First-principles data

With DFT-PBE, we obtain for tetragonal perovskite SRO in I4/mcm, No. 140 (+1.5% biaxial strain parallel to (001)) a computed band gap E_g of 0.00 eV. Experiment gives unstrained SrRuO3 (Pnma) a band gap of 0 eV (a metal, no gap). With DFT (r2SCAN), we obtain for Ge8SSe4Te3 in Pm, No. 6 (uniaxial strain ε = +3% along [010]) a computed band gap E_g of 0.67 eV. Calculations on the niobium vanadium tungsten oxide NbVWO8 in Cm, No. 8 with hybrid DFT (HSE06) yield a computed band gap E_g of 2.43 eV. With HSE06@PBE, we obtain for YSi2TaO8 in I-4m2 (+2% uniaxial strain along [100], other dimensions held) a computed band gap E_g of 5.23 eV. With HSE06@PBE, we obtain for Sn2GeSi3N8 in Pm (-1.2% uniaxial strain along [001]) a computed band gap E_g of 3.21 eV. Calculations on the zinc gallium aluminum oxide Zn2GaAl3O8 in R-3m, No. 166 with mBJ yield a computed band gap E_g of 5.47 eV. With SCAN, we obtain for the tantalum titanium silicide TaTi3Si4 in Pmmm, No. 47 (uniaxial strain ε = +0.8% along [100]) a computed band gap E_g of 0.00 eV. Calculations on PtPdF8 in C2 (+1% uniaxial strain along [100], other dimensions held) with HSE06@PBE (remark: doubtful: the step to a band edge, which was taken from another method's bands, may not hold here) yield a computed band gap E_g of 2.29 eV. With DFT-PBEsol, we obtain for Tl2Ge2Cl3Br3 in P-4m2, No. 115 (0.5 GPa) (remark: doubtful: the gap is so narrow that the bands may be crossed or inverted) a computed band gap E_g of 0.12 eV. With PBE0@PBE, we obtain for MgCd3Zn2Te6 in P3m1 (+2% biaxial strain in the (0001) plane, other dimensions held) a computed band gap E_g of 2.35 eV. Calculations on yttrium nitride (YN) in F-43m, No. 216 with DFT-PBE yield a computed band gap E_g of 2.05 eV. When YN (Fm-3m) is measured, the band gap is 1.5 eV. Calculations on HfZr3O8 in P-4m2 (+4.5% shear strain between [001] and [110]) with DFT-PBEsol yield a computed band gap E_g of 4.07 eV.